Calculated properties

Calculations on Cu6SbAsS8 (No. 6) (+2.4% biaxial strain in the (100) plane) with PBE yield a longest distance from Cu to its first shell of neighbours of 2.372 Å and a strain normal to the (100) plane of -1.375 %. Calculations on NiAs-type MoN (P63/mmc) with PET-OMAD-S (machine-learned potential) yield a formation energy of -0.6 eV per atom. Experimentally, MoN (phase not stated) has a formation enthalpy of -17 kcal/mol. Calculations on InGaO3 (No. 148) (at 8 GPa) with GW (G₀W₀@PBE) yield a calculated band gap of 3.5 eV. Experimentally, InGaO3 (β-Ga2O3 type, C2/m) at ambient pressure has a band gap of 3.3 eV (approximate). Calculations on ordered SnS0.5Se0.5 (No. 25) (on the lattice of Pb2SSe) with PBE yield a mean distance to the nearest neighbour of 2.850 Å and a mean distance from the Sn site to its 6 nearest neighbours of 3.076 Å. Calculations on ordered Mg0.25Cd0.25Zn0.5O (No. 156) (P3m1 order with 40% unlike pairs) with PBE yield a lattice constant a of 3.363 Å, a lattice constant c of 10.96 Å, a density of 5.126 g/cm³ and a mean distance to the nearest neighbour of 2.017 Å. Calculations on ScCu3Al2O6 (C2/m) with PBEsol yield a density of 4.969 g/cm³, a mean distance to the nearest neighbour of 1.871 Å, a lattice constant a of 5.139 Å, a lattice constant b of 8.902 Å, a lattice constant c of 5.887 Å and a β of the conventional cell of 106.9 °. Calculations on GaVC2 (No. 186) with PBE yield a calculated band gap of 0.3 eV. With SevenNet-l3i5+D3(BJ) (machine-learned potential), we obtain for AlN (-3% biaxial strain in the (11-20) plane) an energy relative to the unstrained cell of 21.27 meV/atom and a mean in-plane stress, positive in tension of -10.64 GPa. With PBEsol, we obtain for ordered In0.5Ga0.25Al0.25As (No. 160) a volume of 25 Å³ per atom. Calculations on CdSn2O3 (No. 12) (+2.4% uniaxial strain along [010]) with r2SCAN yield a volume of 18 Å³ per atom. Calculations on orthorhombic TiNiSi (-1% biaxial strain in the (001) plane) with r2SCAN yield a density of states within about 0.4 eV of the Fermi level of 0.451 states/eV per atom. Calculations on Hg2AsCl (No. 156) with SevenNet-0 (machine-learned potential) yield a formation energy of -0.1 eV per atom. Calculations on Sr2Zn3As2O2 (No. 139) with SevenNet-0 (machine-learned potential) yield a lowest optical phonon at the zone centre (negative if imaginary) of 34.43 cm⁻¹. Calculations on VN (No. 194) (-1% biaxial strain in the (0001) plane) with LDA yield a density of states within about 0.2 eV of the Fermi level of 0.361 states/eV per atom and a mean Fermi velocity of 2.783 10⁵ m/s. Calculations on B20 CoSi (P213) with r2SCAN yield a longitudinal speed of sound in a polycrystal of 7.868 km/s, a transverse speed of sound in a polycrystal of 4.404 km/s and an elastic Debye temperature of 666.0 K. Measurements on it find a Debye temperature of 625 K (B20, from elastic constants). Calculations on AgCuBr2 (No. 156) (+1% biaxial strain in the (0001) plane) with PBE yield a strain normal to the (0001) plane of -0.948 %.